Relaxed structures from a DFT study of the gas-phase protolysis Rh(CH2CHCH2)3 + HBr → Rh(CH2CHCH2)2Br + CH3CHCH2

They can include metastable forms and fragments. Learned potentials proposed many of the starting structures.

A free molecule (1 Br, 6 C, 10 H and 1 Rh atoms, singlet), relaxed in ωB97X-D3(BJ):
18
pbc="F F F"
Rh -0.524 -0.213 0.123
Br -2.412 -1.734 0.581
C 0.435 1.654 -0.166
H 0.045 2.26 0.662
H 1.517 1.729 -0.316
C -0.395 1.385 -1.288
H 0.057 1.112 -2.248
C -1.754 1.108 -1.048
H -2.388 0.684 -1.83
H -2.282 1.626 -0.237
C 1.165 -1.219 -0.489
H 0.997 -1.883 -1.343
H 2.01 -0.53 -0.599
C 0.809 -1.698 0.816
H 0.305 -2.661 0.936
C 0.746 -0.736 1.826
H 0.213 -0.974 2.752
H 1.461 0.09 1.869

The products' complex (1 Br, 9 C, 16 H and 1 Rh atoms, singlet), relaxed in ωB97X-D3(BJ):
27
pbc="F F F"
Rh -0.445 0.133 0.067
C 0.401 0.975 1.844
H 1.044 0.21 2.287
H 0.85 1.973 1.826
C -1.016 0.9 1.986
H -1.585 1.832 1.919
C -1.714 -0.311 1.825
H -2.794 -0.264 1.668
H -1.342 -1.251 2.23
C 1.651 -1.829 -1.578
H 2.324 -2.7 -1.498
H 2.132 -1.105 -2.249
C 1.431 -1.278 -0.193
H 2.234 -0.656 0.22
C 0.52 -1.82 0.685
H 0.67 -1.721 1.761
H -0.157 -2.611 0.354
C -1.52 1.806 -0.752
H -2.029 2.504 -0.082
H -2.146 1.355 -1.524
C -0.131 1.99 -0.98
H 0.419 2.733 -0.393
C 0.586 1.017 -1.693
H 0.11 0.457 -2.502
H 1.676 1.092 -1.718
Br -1.87 -1.272 -1.485
H 0.703 -2.159 -2.024
